First-principles data

rev-vdW-DF2 gives the reaction SiBr2Cl2* → SiBr2Cl* + Cl* on Mo/Si-terminated tetragonal MoSi2(110) (remark: not checked against measurements) a ΔE of reaction with adsorbates at infinite separation of -0.57 eV.

r2SCAN+rVV10 predicts that one Ne atom on free-standing graphene with a six-atom hole (one ring) (in its physisorption well) has a size of the largest atomic moment that opposes the main one (in its PAW sphere) of 0.58 μB and a size of the largest atomic moment (in its PAW sphere) of 0.58 μB.

PBE0-D3(BJ)//ωB97X-D3(BJ) gives the gas-phase dissociation AlMeI2 → AlI2 + CH3 (remark: not checked against measurements) a 0 K bond dissociation energy of 3.27 eV.

r2SCAN+rVV10//rev-vdW-DF2 gives the SiClF2* → SiF2* + Cl* step on the Ni-terminated δ-Ni2Si(100) slab (axes b < a < c) (remark: the same calculation in rev-vdW-DF2 missed its lab check) an E_a from the adsorbed reactant of 0.44 eV.

r2SCAN-D4//ωB97X-D3(BJ) gives the gas-phase dissociative ionization e⁻ + BMe(NMe3) → BMe + NMe3⁺ + 2 e⁻ (remark: not checked against measurements) a thermodynamic energy threshold E_thr at 0 K of 8.13 eV.

rev-vdW-DF2//r2SCAN+rVV10 gives the reaction Ge2H6(g) → Ge2H5* + H* (dissociative adsorption) at neighbouring atoms of two dimers in one row (bare Ge and bare Ge) on clean Si(001)-(2×1) (surface supercell of 2.36 nm²) (remark: r2SCAN+rVV10 missed its lab check on barriers) an activation barrier relative to the adsorbed state of 0.33 eV, an apparent activation energy (TS relative to the separated reactants) of -0.26 eV and an activation energy of the reverse reaction of 1.31 eV.

r2SCAN gives an O atom (bonded to 3 Ga; 2.65 Å from the defect) at interstitial H (charge -1; as H on metal; nearest metals In at 1.9 Å, In at 2.2 Å, Ga at 2.6 Å, Ga at 2.6 Å and Zn at 2.8 Å) in amorphous InGaZnO4 (remark: not checked against measurements; a learned potential made the glass; usually not the lowest form at this charge; without the cell's charged background, about 0.2 eV higher per unit of positive charge; with the core hole its sign may differ) an initial-state O 1s core-level binding energy shift relative to the O average in the defect-free film of 0.55 eV and an initial-state contribution to the O 1s binding energy shift, referenced to the same atom with no defect present of 0.09 eV.

HSE06 predicts that LaNi9Si2 (I4_1/amd, No. 141) (r2SCAN-relaxed structure) has a ρλ along the a axis at constant λ of 25.4 ×10⁻¹⁶ Ω m², a ρ₀λ product along c (constant mean free path approximation) of 13.6 ×10⁻¹⁶ Ω m² and a ρ×λ figure of merit (constant mean free path, from the isotropic average of the conductivity tensor) of 19.7 ×10⁻¹⁶ Ω m².

a collision-limit estimate on PBE0-D3(BJ) with Lindemann falloff predicts that the gas-phase reaction CH3I → CH3 + I (remark: not checked against measurements) has an upper bound on the rate constant as log10(k/s⁻¹), 300 °C, 100 Pa N2 of -9.1.

PBEsol ΔSCF on r2SCAN+rVV10 geometries predicts that an O atom (in C4MoO4; bonded to C; O-C 1.14 Å; one of 2 alike) of reacted Mo(CO)6 (split into C4MoO4 (on Rh) and 2 × CO (on Rh)) on Rh(111) (clean surface) (surface concentration Γ = 1.01 nm⁻²) (remark: not checked against measurements; other products may be lower; a charge-transfer final state, so the main line may lie higher) has an O 1s XPS chemical shift (work function of the adsorbate-free surface added) from O bound to C in gas-phase molybdenum hexacarbonyl of -2.88 eV.

r2SCAN-D4//ωB97X-D3(BJ) gives the SbCl(NCO) + Cl⁻ channel of DEA to gaseous SbCl2(NCO) (remark: not checked against measurements) a thermodynamic energy threshold E_thr at 0 K of -0.17 eV.

PBEsol gives O diffusion along the Σ5 (210)[001] symmetric tilt grain boundary in bcc Mo (remark: the same calculation in r2SCAN missed its lab check) an O_i migration barrier, [001] direction of 0.78 eV and an O_i migration barrier, [1-20] direction of 1.69 eV.

r2SCAN ΔSCF on r2SCAN+rVV10 geometries predicts that an S atom (in FS; bonded to F, and to Si of the surface) of reacted SF4 (split into FS (on Si) and 3 × F (on Si)) on bare Si(100) p(2×2) surface with tilted dimers (surface concentration Γ = 0.85 nm⁻²) (remark: not checked against measurements; other products may be lower; less sure, as electrons probably drifted into a level that the hole pulls down) has an E_B(S 2p3/2) − E_B(S 2p3/2 of S bonded to 4 F in gas-phase SF4) of -9.29 eV and a screening term in ΔE_B(S 2p3/2) relative to S bound to 4 F in SF4(g) of -3.59 eV.

rev-vdW-DF2 predicts that an adlayer of iPr-amd on Al/Co-terminated CoAl(110) (1.6 nm² cell, iPr-amd: N,N'-diisopropylacetamidinate) (remark: not checked against measurements) has a mean formation energy per adsorbate at 1.3 per nm², referenced to CH4(g), NH3(g) and H2(g) of 5.15 eV and a mean formation energy per adsorbate at 1.9 per nm², referenced to CH4(g), NH3(g) and H2(g) of 5.38 eV.

PBEsol gives anatase-phase TiO2 with 1 B substituted for Ti and 1 H inserted interstitially in a cell of 8 formula units (lowest in energy of the arrangements tried, cell shape and volume relaxed, space group P1, parent anatase cell axes with a ≤ b) (remark: the same calculation in r2SCAN+rVV10 missed its lab check; the cell is polar, so this may be a frozen ferroelectric's response) a soft-mode wavenumber along a of 132 cm-1, a frequency of the soft mode polarized along b of 119 cm-1, a c-axis soft-mode frequency of 325 cm-1, a soft-mode fraction of the ionic dielectric tensor component ε_ion,aa of 0.19, a soft-mode fraction of the ionic dielectric constant along b of 0.22 and a ratio of the soft-mode dielectric strength to the ionic permittivity along c of 0.13.

harmonic transition-state theory on RPBE//rev-vdW-DF2 predicts that the surface reaction cyclo[CH2CH2CH2CHCH]* → cyclo[CH2CH2CHCHCH]* + H* on a C54-TiSi2(111) surface terminated by Si has a lg(k_rev/s⁻¹) at 300 °C, site-normalised, unit coverages of 7.1 and a log10 of the reaction probability per incident gas molecule at 300 °C of -15.2.

one-shot HSE06 on r2SCAN+rVV10 orbitals and geometries gives an antipolar o-ZrO2 (001) film (Pbca, freestanding, 2 cation layers thick) (bare slab, Miller indices for a 10.1 × 5.3 × 5.1 Å cell) (remark: not checked against measurements; the film left that phase as it relaxed, and what it became depends on the search) a surface excess energy per unit area relative to the parent crystal, averaged over both sides of 1.183 J/m2 and an energy difference E − E_m (m: bulk monoclinic P21/c phase) of 1032.5 meV per cation.

PBEsol on r2SCAN+rVV10 geometries predicts that a freestanding (001)-oriented tetragonal Hf0.5Zr0.5O2 (P42/nmc) thin film with a thickness of 6 cation layers (indexed using lattice parameters 3.6, 3.6 and 5.2 Å, alternating planes of hafnium and zirconium, uptake of 4 H2O per 26 Å² cell on each face) (remark: not checked against measurements; the film left that phase as it relaxed, and what it became depends on the search) has a surface excess energy per unit area relative to the parent crystal and gaseous H2O at 0 K, averaged over both sides of -1.290 J/m2 and a relative energy ΔE taking the bulk m-phase (P21/c) and isolated H2O at 0 K as zero of -237.3 meV per cation.

CCSD(T)//PBE0-D3(BJ) gives the gas-phase reaction Zr(NEt2)(OMe)3 → ZrH(OMe)3 + EtN=CHMe (remark: not checked against measurements; the saddle lies below the separated products) a one-step enthalpic barrier at 298 K of 155.4 kJ/mol.

PBEsol predicts that wurtzite ZnO:Hf with 2.08% cation-site substitution and 2.08% of cation sites vacant for charge compensation (stress-free, Zn46HfO48 SQS supercell, one configuration, monodomain) (remark: not checked against measurements; the gap is narrow, which makes responses unsure) has a stress-form piezoelectric constant (e33) of 1.42 C/m2, a stress-form piezoelectric constant (e31) of -0.54 C/m2, a stress-form piezoelectric constant (e15) of -0.46 C/m2 and an effective piezoelectric stress coefficient e31,f of a clamped film of -1.30 C/m2.

transition-state theory with Eckart tunneling on PBE0-D3(BJ)//ωB97X-D3(BJ) predicts that the gas-phase oxidative addition Rh(MeCp) + H2O → RhH(MeCp)(OH) (remark: the same calculation in ωB97M-V missed its lab check on rates; needs a change of spin, so may be far slower; may be far slower at low pressure) has a log10 of the high-pressure-limit rate constant (cm³ molecule⁻¹ s⁻¹) for the singlet pathway at 100 °C of -16.9, a log10 of the high-pressure-limit rate constant (cm³ molecule⁻¹ s⁻¹) for the singlet pathway at 200 °C of -16.3, a log10 of the high-pressure-limit rate constant (cm³ molecule⁻¹ s⁻¹) for the singlet pathway at 300 °C of -15.8 and a log10 of the high-pressure-limit rate constant (cm³ molecule⁻¹ s⁻¹) for the singlet pathway at 400 °C of -15.5.

r2SCAN+rVV10//rev-vdW-DF2 gives the reaction (Cp)* → CHCHCHCHCH* on Ni/Si-terminated NiSi(111) (remark: not checked against measurements) a ΔE of reaction with adsorbates at infinite separation of 0.36 eV.

r2SCAN gives carbon replacing nitrogen in AlN (total magnetic moment 2 μB for q = +1 and 1 μB for q = 0) a total mass-weighted distortion ΔQ (+1/0) of 1.20 amu^½ Å and a largest atom displacement on changing charge state, +1/0 of 0.13 Å.

LAK ΔSCF on r2SCAN geometries gives a hydroxyl's O at an O vacancy holding two H (charge +2) in indium gallium oxide (amorphous, 1 In per 1 Ga) (remark: a learned potential made the glass; without the cell's charged background, about 0.2 eV higher per unit of positive charge; some sites aren't minima in HSE06) an O 1s core-level shift (CLS) averaged over 4 sites and referenced to the mean O binding energy in the defect-free film of 1.67 eV, a ΔBE(O 1s) relative to the O mean in the defect-free film (min of 4 sites) of 1.54 eV and an O 1s chemical shift with respect to the average O 1s binding energy in the defect-free film, highest of 4 sites of 1.78 eV.

r2SCAN gives an O atom (bonded to 1 In and 3 Zn; 2.72 Å from the defect) at interstitial H (charge -1; as H on metal; nearest metals Zn at 1.6 Å, Zn at 1.9 Å, Zn at 2.1 Å, Zn at 2.3 Å and Zn at 3.0 Å) in In-Ga-Zn oxide (amorphous, 2:1:3 metal atomic ratio) (remark: such values missed their lab check; a learned potential made the glass; usually not the lowest form at this charge; the sign means little, as η is near 1) a ¹⁷O NMR quadrupolar coupling parameter C_Q of -2.84 MHz and a quadrupolar asymmetry of 0.94.

r2SCAN+rVV10 predicts that the reaction O-HfCl3* + MeNH2 → O-HfCl2(NHMe)* + HCl (co-reactant's ligand exchange; following O-H* + HfCl4 → O-HfCl3* + HCl; the grafted Hf is bonded to one O and one OH of the surface) on α-cristobalite SiO2(101) with single silanols (one OH per surface Si) at 4.9 per nm² (surface supercell of 1.63 nm²) has a zero-point energy correction to the adsorption energy before reaction of 0.10 eV and a change in the reaction energy on including ZPE, for separated reactants going to separated products of -0.14 eV.

LAK predicts that hexagonal MgB2 (remark: not checked against measurements) has an A_FS (sum of spin-up and spin-down) of 32.5 Å⁻², a mean Fermi velocity v_F of 9.69 ×10⁵ m/s and a g(E_F), electronic density of states per atom at the Fermi level of 0.214 states/(eV atom).

r2SCAN-D4/SMD//B3LYP-D4 gives Si-Si bond oxidation in an aqueous medium with HO2⁻ as the oxidant (silicon represented by a SiHF2-SiH3 cluster) (3 further explicit waters, etchant at 1 mol/L, a second alternative to the lowest path found, multistep oxidation) (remark: this method missed its lab check; rough, as a constrained structure stands in for a saddle) a Gibbs energy of activation at 25 °C taken as the largest increase from the reactants or any preceding minimum of 60.4 kJ/mol.

harmonic transition-state theory on RPBE//rev-vdW-DF2 predicts that the surface reaction P2* → 2 P* over the Si-terminated (10-12) plane of TaSi2 has a lg(k_rev/s⁻¹) at 300 °C, site-normalised, unit coverages of 5.9.

rev-vdW-DF2//r2SCAN+rVV10 predicts that the reaction N-H* + ZrCl4 → N-ZrCl3* + HCl on amorphous Si3N4 with 4.3 NH2 and 4.3 NH per nm² (1.16 nm² cell) (remark: r2SCAN+rVV10 missed its lab check on barriers; an unconfirmed saddle; its edge-sharing tetrahedra may be unusually reactive; one patch of a glass that a learned potential made; the slab has a lower form) has an activation energy from the adsorbed state of 1.07 eV and an apparent barrier (transition state vs. separated reactants) of -0.79 eV.

r2SCAN predicts that mercury replacing zinc in ZnO (net charge 0 e) (remark: such values missed their lab check) has an O 1s binding-energy shift from the defect-free crystal in the initial-state approximation (average of 4 atoms 2.2 Å from the defect center) of 0.03 eV, an O 1s XPS binding energy shift from the pristine host (initial-state approximation, one atom 3.2 Å away from the defect center) of 0.12 eV and an O 1s binding-energy shift from the defect-free crystal in the initial-state approximation (average of 6 atoms 3.8 Å from the defect center) of 0.07 eV.

PBEsol predicts that wurtzite AlN co-doped with Li (4.17% of cation sites) and Ta (4.17% of cation sites) (stress-free, Al44Li2Ta2N48 SQS supercell, one configuration, monodomain) (remark: not checked against measurements) has a stiffness tensor element c11 of 346 GPa, a stiffness tensor element c12 of 132 GPa, a stiffness tensor element c13 of 109 GPa, a stiffness tensor element c33 of 300 GPa and a stiffness tensor element c44 of 103 GPa.